r2SCAN predicts that magnesium zinc cadmium oxide (Mg₂Zn₃CdO₆) in Cm has an average volume per atom of 12.5 Å³/atom.
EAM (force field) gives intermetallic Fe₃Co₂ in Fmmm a B_0 of 181 GPa.